First-principles data

LaZrN2I in P21/m, monoclinic, P = 2 GPa
functional: SevenNet-0+D3(BJ) (machine-learned potential)
remark: doubtful: it relaxed to a cell whose proportions differ from the given one's by over 8%
volume: 21.0 A^3/atom

Zn7S3Te4 in Imm2, orthorhombic, applied [001]–[100] shear of +3%
functional: PET-OMat-S (machine-learned potential)
remark: without LO-TO splitting
highest optical phonon frequency at Γ: 306 1/cm

Sc2AsPO6 in R3m, rhombohedral
functional: GGA-PBEsol
average high-frequency dielectric constant: 3.954
long-wavelength refractive index n∞ averaged over polarisation directions: 1.988
ne − no: -0.137

GaAlBSb3 in Imm2
functional: GW (G₀W₀@HSE06)
theoretical bandgap energy: 0.70 eV

ordered Mg0.25Cd0.5Hg0.25Te in P2/m, monoclinic
functional: PET-OMat-S (machine-learned potential)
lowest optical phonon frequency at Γ (imaginary shown as negative): -44.94 1/cm

Ag2Si in R-3m, rhombohedral, cell parameters taken from Li2Si
functional: GGA-PBEsol
resistivity ρ at 300 K: 16.9 μΩ cm

ordered K0.5Li0.5F in R-3m, rhombohedral
functional: LDA
ΔHf: -2.97 eV atom⁻¹

LaYGaSn in Amm2, orthorhombic, cell parameters taken from LaYGaAl
functional: r²SCAN
resistivity ρ at 300 K: 66.8 μΩ cm

Au3Ge in Pm-3m, cubic
functional: WC
density of states within about 0.2 eV of the Fermi energy: 0.288 states/eV per atom

Hf2PbC in P63/mmc, hexagonal
functional: SevenNet-0 (machine-learned potential)
remark: without LO-TO splitting
highest optical phonon frequency at Γ: 460 1/cm

MgHf2Ti in P4/mmm
functional: WC
lowest optical phonon frequency at Γ (imaginary shown as negative): 81.28 1/cm

PdNi3Si2 in P4mm, tetragonal
functional: r²SCAN
density of states within about 0.2 eV of the Fermi energy: 0.147 states/eV per atom
direction-averaged ωp: 3.527 eV
ħω_p,ab: 3.661 eV
unscreened plasma frequency along c: 3.241 eV
direction-averaged ρλ: 25.24 10⁻¹⁶ Ω m²
ab-plane ρ × λ: 22.98 10⁻¹⁶ Ω m²